crystal & symmetry & case & method & result \\
\hline
C15 YIr2 & - & r2SCAN-optimized geometry & r2SCAN & ballistic-limit conductance per cross-sectional area, current crossing the (001) plane 0.311 ×10¹⁵ S/m²; ballistic-limit conductance per cross-sectional area, current crossing the (110) plane 0.294 ×10¹⁵ S/m²; ballistic-limit conductance per cross-sectional area, current crossing the (111) plane 0.295 ×10¹⁵ S/m² \\
YCu4Al8 & I4/mmm & r2SCAN-optimized geometry & r²SCAN + SOC & ballistic-limit conductance per cross-sectional area, current crossing the (001) plane 0.452 ×10¹⁵ S/m²; ballistic-limit conductance per cross-sectional area, current crossing the (100) plane 0.407 ×10¹⁵ S/m²; ballistic-limit conductance per cross-sectional area, current crossing the (110) plane 0.439 ×10¹⁵ S/m²; ballistic-limit conductance per cross-sectional area, current crossing the (101) plane 0.439 ×10¹⁵ S/m²; ballistic-limit conductance per cross-sectional area, current crossing the (111) plane 0.435 ×10¹⁵ S/m² \\